{"compound": "InGaAsSb", "space_group": "P3m1", "method": "PBE", "length of lattice vector a [Å]": 4.373, "c [Å]": 14.45}
{"compound": "ZrNBr", "system": "P substituting for N in a sheet, 1 in 8", "method": "LDA", "length of lattice vector a [Å]": 3.545, "b [Å]": 4.258, "thickness excluding van der Waals radii [Å]": 5.914, "⟨d⟩ from the doped site to its 4 NNs [Å]": 2.493, "relative change in area per atom [%]": 4.020}